{"formula": "ZB GaAs", "case": "under biaxial strain of +1% in the (110) plane", "xc": "r²SCAN", "elastic strain energy [meV/atom]": 2.144, "⟨σ_∥⟩ (tension positive) [GPa]": 1.592}
{"formula": "orthorhombic MoYN3", "sg": "Ama2, No. 40", "case": "under biaxial strain of -1.5% in the (010) plane", "xc": "PBEsol", "elastic strain energy [meV/atom]": 4.921, "⟨σ_∥⟩ (tension positive) [GPa]": -3.662}
{"formula": "monoclinic Ca3Sr3GeO8", "sg": "C2/m, No. 12", "case": "under biaxial strain of -3% in the (001) plane", "xc": "PET-OMat-S+D3(BJ) (machine-learned potential)", "elastic strain energy [meV/atom]": 22.57, "⟨σ_∥⟩ (tension positive) [GPa]": -8.294}
{"formula": "rhombohedral GeC", "sg": "R-3m, No. 166", "case": "under biaxial strain of -1% in the (0001) plane", "xc": "PET-OMat-S (machine-learned potential)", "elastic strain energy [meV/atom]": 3.507, "⟨σ_∥⟩ (tension positive) [GPa]": -4.631}